First-principles data

compound & space group & functional & result \\
\hline
Ca₃SnSe₄ & Cmmm, no. 65 & r2SCAN+rVV10 & pressure derivative of the band gap -90.0 meV/GPa; computed bandgap volume deformation potential α_V 4.86 eV; computed dE_g^dir/d ln V 0.60 eV; bulk modulus under hydrostatic loading 54.0 GPa \\
Ca3PdAl3Ge2 & P-62m & r2SCAN meta-GGA & reflectance at 450 nm 49 %; reflectance at 550 nm 58 %; reflectance at 633 nm 46 %; reflectance at 650 nm 44 % \\